Simulation summary

## (001) ordered TiGe₁.₅Si₀.₅ surface in Pmma, #51
the study of adsorption in BEEF-vdW (on RPBE's structures) results
spread of the adsorption energy of H over BEEF-vdW's ensemble: 0.14 eV
spread of the adsorption energy of N over BEEF-vdW's ensemble: 0.33 eV
spread of the adsorption energy of H less that of N over BEEF-vdW's ensemble: 0.24 eV

## (112) TiCuGe surface in I4/mmm, #139, slab: large
the study of adsorption in BEEF-vdW (on RPBE's structures) results
spread of the adsorption energy of H over BEEF-vdW's ensemble: 0.07 eV

## Ti3TaC4 in R-3m, (01-18) surface, slab: large
the study of adsorption in BEEF-vdW (on RPBE's structures) results
spread of the adsorption energy of H over BEEF-vdW's ensemble: 0.11 eV

## Ni in Fm-3m, (111) surface
the study of adsorption in BEEF-vdW (on RPBE's structures) results
spread of the adsorption energy of H over BEEF-vdW's ensemble: 0.08 eV
spread of the adsorption energy of S over BEEF-vdW's ensemble: 0.19 eV
spread of the adsorption energy of H less that of S over BEEF-vdW's ensemble: 0.14 eV